{"formula": "Zr3Ta2Ga3C", "sg": "P4/mmm", "xc": "DFT (r2SCAN)", "formation energy per atom [eV per atom]": -0.4}
{"formula": "PtAg7", "sg": "Fm-3m", "xc": "DFT (r2SCAN)", "formation energy per atom [eV per atom]": 0.0}
{"formula": "Sc4V6C9", "sg": "C2/m", "xc": "DFT (r2SCAN)", "formation energy per atom [eV per atom]": -0.6}
{"formula": "Ge3Se5", "sg": "Pmmn", "xc": "DFT (r2SCAN)", "formation energy per atom [eV per atom]": -0.2}